[optB88-vdW on rev-vdW-DF2 geometries] pristine (111) facet of Ag, ordered monolayer of the sulfonic acid C10H5F17O3S (R-SO3H → RSO3* + ½ H2, R = 1H,1H,2H,2H-perfluorodecyl), 2.32 molecules per nm², 1 per cell (remark: this kind of calculation missed its lab check; such changes were mostly too negative; noisy by about 0.05 eV): change in work function on coating = 0.84 eV